Calculated properties

At the r²SCAN+rVV10 level, TlPm3Te2 in C2/c, #15 (remark: without scattering by electrons; metallic, and in good metals electrons carry most of the heat; the lattice part leaves out scattering by electrons, so may be too high) shows a lattice thermal conductivity along the a axis at 300 K from the Boltzmann transport equation with r2SCAN of 13.42 W/m-K, a lattice thermal conductivity along the b axis at 300 K (BTE, r2SCAN) of 10.57 W/m-K, a r2SCAN BTE lattice thermal conductivity along c at 300 K of 13.41 W/m-K, a mean κ_lat at 300 K with no phonon–isotope scattering (r2SCAN phonon BTE) of 12.35 W/m-K and a phonon thermal conductivity κph in the direction where it is highest, from the Boltzmann equation with r2SCAN at 300 K of 14.18 W/m-K.